[r2SCAN+rVV10] amorphous SiO2 of low density, one Cl2 molecule, at one cell's bottleneck, in a ring of 8 Si and 8 O atoms, centred 2.86 Å from the nearest atom of the undisturbed glass, closest contact Cl to O 2.93 Å, at the transition state (remark: the glass is a bond-switching model): highest harmonic eigenfrequency of the guest with the glass immobilised = 560 1/cm, 2nd highest guest harmonic frequency in the frozen-host approximation = 160 1/cm, harmonic wavenumber ν̃ of the 3rd highest guest mode in a rigid glass matrix = 110 1/cm, 4th highest harmonic frequency of the guest (host atoms fixed) = 70 1/cm, 5th highest harmonic frequency of the guest (host atoms fixed) = 40 1/cm
[r2SCAN+rVV10] OH-containing amorphous SiO2 (OH/Si molar ratio 1/6, cell composition Si36O75H6), one CO2 molecule, solute at rest in its lowest-energy site in one amorphous cell, centred 2.85 Å from the nearest atom of the solute-free host, minimum solute–host separation r(O–H) = 1.96 Å (remark: the glass is a bond-switching model): highest harmonic eigenfrequency of the guest with the glass immobilised = 2420 1/cm, 2nd highest guest harmonic frequency in the frozen-host approximation = 1360 1/cm, harmonic wavenumber ν̃ of the 3rd highest guest mode in a rigid glass matrix = 630 1/cm, 4th highest harmonic frequency of the guest (host atoms fixed) = 620 1/cm, 5th highest harmonic frequency of the guest (host atoms fixed) = 150 1/cm, 6th highest harmonic frequency of the guest (host atoms fixed) = 110 1/cm
[r2SCAN+rVV10] SiOₓ (amorphous, x = 1.5, cell formula Si44O66), one H2O molecule, solute at rest in its lowest-energy site in one amorphous cell, centred 2.79 Å from the nearest atom of the solute-free host, minimum solute–host separation r(H–O) = 2.07 Å (remark: the glass is a bond-switching model): highest harmonic eigenfrequency of the guest with the glass immobilised = 3800 1/cm, 2nd highest guest harmonic frequency in the frozen-host approximation = 3690 1/cm, harmonic wavenumber ν̃ of the 3rd highest guest mode in a rigid glass matrix = 1610 1/cm, 4th highest harmonic frequency of the guest (host atoms fixed) = 430 1/cm, 5th highest harmonic frequency of the guest (host atoms fixed) = 360 1/cm, 6th highest harmonic frequency of the guest (host atoms fixed) = 290 1/cm
[r2SCAN+rVV10] non-crystalline Ta2O5, one N2 molecule, single-cell bottleneck in a ring containing 5 tantalum and 5 oxygen atoms, center-to-nearest-atom distance 1.58 Å in the pristine glass, closest approach 2.21 Å between N and O, evaluated at the transition state (remark: a learned potential made the glass; bonds of the glass change): highest harmonic eigenfrequency of the guest with the glass immobilised = 2420 1/cm, 2nd highest guest harmonic frequency in the frozen-host approximation = 410 1/cm, harmonic wavenumber ν̃ of the 3rd highest guest mode in a rigid glass matrix = 360 1/cm, 4th highest harmonic frequency of the guest (host atoms fixed) = 340 1/cm, 5th highest harmonic frequency of the guest (host atoms fixed) = 200 1/cm
[r2SCAN+rVV10] amorphous organosilicate dielectric (SiCOH) averaging 0.33 methyl groups per silicon atom (simulated as Si30C10O55H30), one Xe atom, solute at rest in its lowest-energy site in one amorphous cell, centred 3.25 Å from the nearest atom of the solute-free host, minimum solute–host separation r(Xe–H) = 3.30 Å (remark: the glass is a bond-switching model): highest harmonic eigenfrequency of the guest with the glass immobilised = 40 1/cm, 2nd highest guest harmonic frequency in the frozen-host approximation = 30 1/cm, harmonic wavenumber ν̃ of the 3rd highest guest mode in a rigid glass matrix = 30 1/cm
[r2SCAN+rVV10] borophosphosilicate glass with three B and two P to 14 Si (modelled as Si28B6P4O75), one NH3 molecule, at one cell's bottleneck, in a ring of 8 Si, 1 B, 2 P and 11 O atoms, centred 2.25 Å from the nearest atom of the undisturbed glass, closest contact H to O 2.10 Å, at the transition state (remark: the glass is a bond-switching model; the barrier is only a lower bound for its path; a lower path may be missing): highest harmonic eigenfrequency of the guest with the glass immobilised = 3640 1/cm, 2nd highest guest harmonic frequency in the frozen-host approximation = 3590 1/cm, harmonic wavenumber ν̃ of the 3rd highest guest mode in a rigid glass matrix = 3470 1/cm, 4th highest harmonic frequency of the guest (host atoms fixed) = 1640 1/cm, 5th highest harmonic frequency of the guest (host atoms fixed) = 1600 1/cm, 6th highest harmonic frequency of the guest (host atoms fixed) = 1010 1/cm
[r2SCAN+rVV10] PSG with a 1:8 P:Si atomic ratio (modeled as Si32P4O74), one H2O molecule, transition-state structure in a ring of 7 Si, 2 P and 9 O atoms at the bottleneck of a single cell, with a closest contact of 1.72 Å (H–O), centered 2.13 Å from the nearest atom in the unperturbed amorphous network (remark: the glass is a bond-switching model): highest harmonic eigenfrequency of the guest with the glass immobilised = 3840 1/cm, 2nd highest guest harmonic frequency in the frozen-host approximation = 3460 1/cm, harmonic wavenumber ν̃ of the 3rd highest guest mode in a rigid glass matrix = 1600 1/cm, 4th highest harmonic frequency of the guest (host atoms fixed) = 770 1/cm, 5th highest harmonic frequency of the guest (host atoms fixed) = 450 1/cm, 6th highest harmonic frequency of the guest (host atoms fixed) = 370 1/cm
[r2SCAN+rVV10] CH2-bridged OSG (SiCOH) with CH2 at 25% of the bridging sites (modeled as Si32C16O48H32), one H2O molecule, solute at rest in its lowest-energy site in one amorphous cell, centred 2.52 Å from the nearest atom of the solute-free host, minimum solute–host separation r(H–O) = 2.09 Å (remark: the glass is a bond-switching model): 7th highest harmonic frequency of the guest (host atoms fixed) = 130 1/cm, 8th highest harmonic frequency of the guest (host atoms fixed) = 80 1/cm, 9th highest harmonic frequency of the guest (host atoms fixed) = 70 1/cm
[r2SCAN+rVV10] amorphous silicon oxycarbide with 9% C and no H (modelled as Si42C10O64), one Xe atom, at one cell's lowest site, centred 3.55 Å from the nearest atom of the undisturbed glass, closest contact Xe to O 3.56 Å, at rest (remark: the glass is a bond-switching model): highest harmonic eigenfrequency of the guest with the glass immobilised = 40 1/cm, 2nd highest guest harmonic frequency in the frozen-host approximation = 20 1/cm, harmonic wavenumber ν̃ of the 3rd highest guest mode in a rigid glass matrix = 20 1/cm
[r2SCAN+rVV10] non-crystalline Si4O5N2, one H2O molecule, solute at rest in its lowest-energy site in one amorphous cell, centred 2.26 Å from the nearest atom of the solute-free host, minimum solute–host separation r(H–O) = 2.05 Å (remark: a learned potential made the glass; for the intact gas, which may also react with the glass): 7th highest harmonic frequency of the guest (host atoms fixed) = 300 1/cm, 8th highest harmonic frequency of the guest (host atoms fixed) = 280 1/cm, 9th highest harmonic frequency of the guest (host atoms fixed) = 190 1/cm
[r2SCAN+rVV10] amorphous SiCN:H with a hydrogen content of 21 at.% (simulation cell Si46N32C26H28), one CH4 molecule, lowest-energy interstitial site of one cell, centre 2.3 Å from the nearest pristine host atom, shortest nonbonded contact H···H 1.98 Å, static configuration (remark: the glass is a bond-switching model; for the intact gas, which may also react with the glass): 13th highest harmonic frequency of the guest (host atoms fixed) = 180 1/cm, 14th highest harmonic frequency of the guest (host atoms fixed) = 140 1/cm, 15th highest harmonic frequency of the guest (host atoms fixed) = 120 1/cm
[r2SCAN+rVV10] amorphous sp² network of BN, one Ar atom, single-cell bottleneck in a ring containing 9 boron and 9 nitrogen atoms, center-to-nearest-atom distance 2.13 Å in the pristine glass, closest approach 2.53 Å between Ar and N, evaluated at the transition state (remark: the glass is a bond-switching model; bonds of the glass change): highest harmonic eigenfrequency of the guest with the glass immobilised = 270 1/cm, 2nd highest guest harmonic frequency in the frozen-host approximation = 140 1/cm
[r2SCAN+rVV10] non-crystalline HfO2, one N2 molecule, solute at rest in its lowest-energy site in one amorphous cell, centred 2.47 Å from the nearest atom of the solute-free host, minimum solute–host separation r(N–O) = 2.50 Å (remark: a learned potential made the glass; for the intact gas, which may also react with the glass): highest harmonic eigenfrequency of the guest with the glass immobilised = 2460 1/cm, 2nd highest guest harmonic frequency in the frozen-host approximation = 330 1/cm, harmonic wavenumber ν̃ of the 3rd highest guest mode in a rigid glass matrix = 290 1/cm, 4th highest harmonic frequency of the guest (host atoms fixed) = 260 1/cm, 5th highest harmonic frequency of the guest (host atoms fixed) = 210 1/cm, 6th highest harmonic frequency of the guest (host atoms fixed) = 150 1/cm
[r2SCAN+rVV10] amorphous SiCN:H with a hydrogen content of 39 at.% (simulation cell Si36N22C28H54), one Kr atom, at the transition state in the bottleneck of one simulation cell, centered 1.69 Å from the nearest atom of the unperturbed glass, shortest contact Kr···H 2.72 Å (remark: the glass is a bond-switching model): highest harmonic eigenfrequency of the guest with the glass immobilised = 100 1/cm, 2nd highest guest harmonic frequency in the frozen-host approximation = 60 1/cm
[r2SCAN+rVV10] carbon-doped oxide (SiCOH) with one CH3 per Si (amorphous Si22C22O33H66 model), one CH4 molecule, lowest-energy interstitial site of one cell, centre 2.48 Å from the nearest pristine host atom, shortest nonbonded contact H···H 2.23 Å, static configuration (remark: the glass is a bond-switching model): highest harmonic eigenfrequency of the guest with the glass immobilised = 3150 1/cm, 2nd highest guest harmonic frequency in the frozen-host approximation = 3140 1/cm, harmonic wavenumber ν̃ of the 3rd highest guest mode in a rigid glass matrix = 3130 1/cm, 4th highest harmonic frequency of the guest (host atoms fixed) = 3010 1/cm, 5th highest harmonic frequency of the guest (host atoms fixed) = 1550 1/cm, 6th highest harmonic frequency of the guest (host atoms fixed) = 1540 1/cm
[r2SCAN+rVV10] amorphous SiC:H dielectric whose H atomic fraction is 42% (represented by Si40C44H60), one H2O molecule, saddle point at one cell's diffusion bottleneck, centred 1.59 Å from the closest atom of the pristine glass, with a shortest contact of 1.77 Å (H–H) (remark: the glass is a bond-switching model; what the saddle joins is unconfirmed; the barrier is only a lower bound for its path; a lower path may be missing): highest harmonic eigenfrequency of the guest with the glass immobilised = 3800 1/cm, 2nd highest guest harmonic frequency in the frozen-host approximation = 3690 1/cm, harmonic wavenumber ν̃ of the 3rd highest guest mode in a rigid glass matrix = 1600 1/cm, 4th highest harmonic frequency of the guest (host atoms fixed) = 480 1/cm, 5th highest harmonic frequency of the guest (host atoms fixed) = 300 1/cm, 6th highest harmonic frequency of the guest (host atoms fixed) = 230 1/cm